HSE06+TS predicts that monoclinic PdBe2Br6 (space group C2/m) (scheme: MBD-FI, parts: chains) has a binding energy of chains in HSE06+TS of 83 meV/Å.